DFT results

Q: What does TM give for Pb₂Zn₃S₄Se (#160)?
A: The calculated band gap is 0.00 eV.

Q: What does MACE-MPA-0 (machine-learned potential) give for HfTi₄MoSi₄ (#83) (+2.4% uniaxial strain along [110], other dimensions held)?
A: The energy relative to the unstrained cell is 8.114 meV/atom and the uniaxial stress, positive in tension is 6.809 GPa.

Task: estimate the SCAN+rVV10 result for RbMnSe₂ (#119).
Answer: density of states within about 0.2 eV of the Fermi level 0.433 states/eV per atom, mean Fermi velocity 3.428 10⁵ m/s, spin polarisation near the Fermi level 100 % and largest spin moment on one atom 4.052 μB

Q: What does HSE06+BSE give for Ca₂ScBiO₆ (#148)?
A: The binding energy of the lowest direct exciton is 0.885 eV and the refractive index at 589 nm with excitons is 2.188.

Task: estimate the PBEsol+DMFT result for MnFe₃ (#51).
Answer: calculated band gap 0.00 eV

Q: What does LDA give for Ta₂VSiC₄ (#156)?
A: The density of states within about 0.2 eV of the Fermi level is 0.396 states/eV per atom.

Q: What does vdW-DF-cx give for Sc₂MnAg (#123)?
A: The calculated band gap is 0.00 eV.

Q: What does HSE06 give for MgCoNi₃O₈ (#166)?
A: The calculated band gap is 0.00 eV.